Calculated properties

At the scalar-relativistic Hartree-Fock level, the V–Pd pair (neutral atoms, isolated) (lowest state found, referenced to the free atoms) (remark: not checked against measurements) shows an interaction energy (0.6 Å apart) of 992.9 eV, an interaction energy (0.7 Å apart) of 548.8 eV, an interaction energy (0.8 Å apart) of 314.9 eV, an interaction energy (0.9 Å apart) of 188.7 eV, an interaction energy (1 Å apart) of 116.9 eV and an interaction energy (1.1 Å apart) of 73.35 eV.
At the transition-state theory on rev-vdW-DF2//r2SCAN+rVV10 level, the reaction [C4H12NSi]* + Hf(NMe2)4 → NMe2* + [C4H12NSi]Hf(NMe2)3* (Hf(NMe2)4 = tetrakis(dimethylamido)hafnium) at a full inhibitor layer of (dimethylamino)trimethylsilane (bound by SiMe3(NMe2) → SiC4H12N* + CH3*; 0.9 per nm²) on bare a-Al2O3 (1.11 nm² surface unit cell, gas-phase pressure of 10 Pa) (remark: not checked against measurements; a higher saddle may lie on the way; an unconfirmed saddle; one patch of a glass that a learned potential made; the product can fall back, so it assumes a further step that takes 1 s; with estimated vibrations) shows a log10 of the net rate per site in s⁻¹, ignoring competing reactions (150 °C) of -10.5, a log10 of the net rate per site in s⁻¹, ignoring competing reactions (250 °C) of -11.9 and a log10 of the net rate per site in s⁻¹, ignoring competing reactions (350 °C) of -12.8.
According to r2SCAN+rVV10, a free-standing ZrO2 slab (parent phase: monoclinic P21/c, orientation: (001), cation layers: 6) (O → NH substitution, 1 per 27 Å² on each side) (remark: not checked against measurements) has a change from the bulk in the spacing between cation layers 1 and 2 (counted from the surface, mean of both faces) of 0.9 %, a change from the bulk in the spacing between cation layers 2 and 3 (counted from the surface, mean of both faces) of 1.4 % and a change from the bulk in the spacing between cation layers 3 and 4 (counted from the surface, mean of both faces) of 1.2 %.
At the ωB97M-V//ωB97X-D3(BJ) level, the reactant complex of the gas-phase abstraction Ir(MeCp)(chd) + OH → Ir(cyclo[C(CH2)CHCHCHCH])(chd) + H2O (doublet; chd: 1,3-cyclohexadiene) (remark: not checked against measurements) shows an enthalpy at 298 K relative to the separated reactants of -66.6 kJ/mol.
According to LAK on r2SCAN geometries, an O atom (bonded to 1 In, 2 Ga and 1 Zn; 2.94 Å from the defect) at interstitial H (charge -1; as H on metal; nearest metals Ga at 1.6 Å, Ga at 2.4 Å, Ga at 2.7 Å, Ga at 2.8 Å and Zn at 3.4 Å) in amorphous In-Ga-Zn-O (In:Ga:Zn = 1:2:1) (remark: such values missed their lab check; a learned potential made the glass; usually not the lowest form at this charge) has a quadrupole coupling C_Q of ¹⁷O of 1.70 MHz.
At the transition-state theory on optB88-vdW//r2SCAN+rVV10 level, tetrakis(dimethylamido)hafnium adsorbed on a full inhibitor layer of 1,3-dimethylimidazol-2-ylidene (bound by IMe + H* → C5H9N2*; 0.8 per nm²) on amorphous HfO2 surface with an OH density of 6.7 nm⁻² (1.19 nm² periodic slab model) (remark: not checked against measurements; crowded by its periodic images; one patch of a glass that a learned potential made; with estimated vibrations) shows a Arrhenius activation energy of molecular desorption (250 °C) of 1.92 eV, a log10 of the rate constant of molecular desorption in s⁻¹ (150 °C) of 1.8, a log10 of the rate constant of molecular desorption in s⁻¹ (250 °C) of 6.1 and a log10 of the rate constant of molecular desorption in s⁻¹ (350 °C) of 9.1.
According to r2SCAN-D4//ωB97X-D3(BJ), gaseous SiH3(StBu) (name: (tert-butanethiolato)silane) (remark: not checked against measurements) has a vertical ionization energy of 8.70 eV and an adiabatic ionization energy of 8.45 eV.
According to rev-vdW-DF2, the elementary step AlF2* + * → AlF* + F* on Mo(111) (remark: this method missed its lab check) has an activation barrier from the adsorbed reactant of 0.70 eV.
According to hybrid DFT (HSE06), the Sb_N defect in beta-Si3N4 (charge -3, spin 1/2, on the N site with 3 Si at a mean 1.74 Å, about C1 symmetry, nucleus: Si with 2 N at 1.78 to 1.79 Å, 1 Sb at 2.39 Å and 1 Si at 2.40 Å, 2.39 Å from the atom with the most spin) (remark: this charge is never the stable one; the isotropic part lacks core polarization) has an isotropic ²⁹Si hyperfine coupling a of -109 MHz and an axial ²⁹Si hyperfine coupling b (A∥ = a + 2b) of -7.37 MHz.
According to hybrid DFT (HSE06), wurtzite AlN with Mg on 25% of the cation sites and Zr on 25% of the cation sites (stress-free, one quasi-random Al24Mg12Zr12N48 cell) (remark: the same calculation in r2SCAN+rVV10 missed its lab check) has an electromechanical coupling kt² of 32.1 %.
At the ωB97M-V/SMD//B3LYP-D4 level, the cleavage of the Zn–O bond of the Zn(OH)(H2O)2–OSn(OH)3 cluster by HF in aqueous solution (model of In, Ga, Zn or Sn oxide, e.g. IGZO or ITO) (3 additional explicit H₂O, etchant at 1 mol L⁻¹, path starting with binding of the new group at the metal center) (remark: this method missed its lab check; the metal has fewer neighbors than in many solids, so may react far more easily than its film; the metal may hold too few waters; ωB97M-V's barriers on metals are below measured ones; forms with a further bridge, which can be much lower, were left out) shows a Gibbs energy barrier at 25 °C (largest rise from the reactants or any minimum reached first) of 42.6 kJ/mol and a log10 of the Eyring rate per bond in s⁻¹ (25 °C, 1 mol/L of etchant) of 5.3.
According to LAK on r2SCAN geometries, a Zn atom (bonded to 4 O; 3.34 Å from the defect) at an O vacancy (charge 0; the missing O was bonded to 2 In and 2 Zn; nearest metals Zn at 1.5 Å, In at 1.9 Å, In at 2.4 Å, Zn at 2.6 Å and Zn at 3.0 Å) in a-In-Zn-O (cation ratio In:Zn = 1:3) (remark: such values missed their lab check; a learned potential made the glass; it may ionize in a larger cell; includes a lasting rearrangement of the glass) has a quadrupole coupling C_Q of ⁶⁷Zn of 22.0 MHz.
At the DFT (r2SCAN) level, PdBi (P63/mmc) (remark: not checked against measurements) shows a share of the projected density of states at the Fermi level (Pd s orbitals) of 3 %, a share of the projected density of states at the Fermi level (Pd p orbitals) of 2 %, a share of the projected density of states at the Fermi level (Pd d orbitals) of 34 %, a share of the projected density of states at the Fermi level (Bi s orbitals) of 6 % and a share of the projected density of states at the Fermi level (Bi p orbitals) of 55 %.
At the PBEsol ΔSCF on r2SCAN+rVV10 geometries level, a surface Ti atom (bonded to 5 N, and to Cl of the adsorbate; 0.1 Å below the adsorbate-free surface's top heavy atom; one of 3 alike) beside intact adsorbed SiHCl3 on clean TiN(100) surface (coverage = 0.86/nm2) (remark: its lab check passed, but had no case like this; its calibration, in a metal, may not carry over; at best metastable, as a reacted form is lower) shows a core-level Ti 2p3/2 binding energy (from the Fermi level, calibrated to one measured line) of 454.74 eV.
According to r2SCAN-D4//ωB97X-D3(BJ), the gas-phase reaction e + IrF(CO) → CO⁺ + IrF + 2e (remark: not checked against measurements; includes a large, rough spin-orbit shift) has a thermochemical threshold energy at 0 K of 16.99 eV.
According to PBE0-D3(BJ), the gas-phase reaction ZnI2 + H2S → ZnI(SH) + HI has a magnitude of the transition state's imaginary frequency of 118 cm-1, a S-H distance in the transition state (breaking bond) of 2.006 Å, a Zn-I distance in the transition state (breaking bond) of 2.962 Å, a I-H distance in the transition state (forming bond) of 1.724 Å and a Zn-S distance in the transition state (forming bond) of 2.231 Å.
At the r2SCAN+rVV10 level, imidazole adsorbed on hydroxylated anatase TiO2(001), with 4.7 terminal OH per nm² (coverage 0.78 per nm², intact) (remark: the real surface's reconstruction is left out) shows a net Bader charge on the adsorbate of 0.14 e and a vacuum level shift on adsorption of -1.13 eV.
At the ωB97M-V//ωB97X-D3(BJ) level, gaseous Cu(O2CH)2 (name: bis(formato)copper) (remark: not checked against measurements; the double hybrid and the other functionals disagree) shows a vertical electron affinity of 1.44 eV, an adiabatic electron affinity (the anion is rearranged) of 2.86 eV and an anion vertical detachment energy (the anion is rearranged) of 4.28 eV.
At the scalar-relativistic ωB97M-V level, the Mo–Te pair (neutral atoms, isolated) (lowest state found, referenced to the free atoms) (remark: not checked against measurements) shows an interaction energy (0.35 Å apart) of 8491.0 eV, an interaction energy (0.4 Å apart) of 5832.6 eV, an interaction energy (0.45 Å apart) of 4193.2 eV, an interaction energy (0.5 Å apart) of 3118.8 eV, an interaction energy (0.6 Å apart) of 1795.2 eV and an interaction energy (0.7 Å apart) of 1038.5 eV.
At the DFT (r2SCAN) level, the Cu_Zr defect in ZrB2 (P6/mmm, hexagonal) (rich limits from the elemental reference phases or the onset of spontaneous vacancy formation, neglecting secondary compound phases) (remark: not checked against measurements; may not be converged with the cell's size) shows a solution energy (Zr-rich, Cu from bulk Cu) of 4.93 eV and a solution energy (B-rich, Cu from bulk Cu) of 1.73 eV.
According to PBE0-D3(BJ)//ωB97X-D3(BJ), the loss of NH2 from TiCl(NH2) to give TiCl in the gas phase (remark: not checked against measurements) has a bond dissociation energy at 0 K of 3.92 eV.
According to LDA + Landauer transport, the CsCl-type RuAl Σ3 (111)[1-10] symmetric tilt boundary with Mn replacing Al (solute coverage of 1.62 nm⁻²) (remark: the same calculation in r2SCAN missed its lab check on pure metals' clean boundaries; the solute hardly binds there; the solute's site lies off the boundary plane; what a magnetic solute adds depends strongly on the functional; may not be converged) has a specific resistance added to the clean boundary's of 0.060 fΩ m², a specific resistance of 1.54 fΩ m², a mean electron reflection probability of 68.2 % and a Landauer conductance per area of 0.4417 ×10¹⁵ S/m².
According to PBE0-D3(BJ)//ωB97X-D3(BJ), the gas-phase dissociation MoOCl(OEt) → MoOCl + OEt (remark: not checked against measurements; a structure keeps a stray imaginary mode) has a bond dissociation energy at 0 K of 3.97 eV.
At the r2SCAN+rVV10 level, a neutral Sn atom on Si's site in clean Si(001)-(2×1) with its surface layer replaced by Ge (2.36 nm² simulation cell) (remark: this method missed its lab check) shows a segregation energy from the ninth atomic layer to the second atomic layer (negative if favourable) of -0.37 eV, a segregation energy from the ninth atomic layer to the third atomic layer (between the dimer rows) (negative if favourable) of -0.27 eV, a segregation energy from the ninth atomic layer to the third atomic layer (under a dimer row) (negative if favourable) of -0.18 eV, a segregation energy from the ninth atomic layer to the fourth atomic layer (between the dimer rows) (negative if favourable) of -0.20 eV, a segregation energy from the ninth atomic layer to the fourth atomic layer (under a dimer row) (negative if favourable) of 0.05 eV and a segregation energy from the ninth atomic layer to the sixth atomic layer (negative if favourable) of -0.02 eV.